DFT results

isolated neutral Ge–In atom pair, lowest-energy state found, classical scattering from the repulsive branch, In incident on Ge at rest, as a function of laboratory energy
functional: scalar-relativistic r²SCAN
remark: not checked against measurements
nuclear contribution to the stopping cross section at 258 eV: 551 eV Å²
nuclear contribution to the stopping cross section at 774 eV: 1070 eV Å²
nuclear contribution to the stopping cross section at 2581 eV: 1980 eV Å²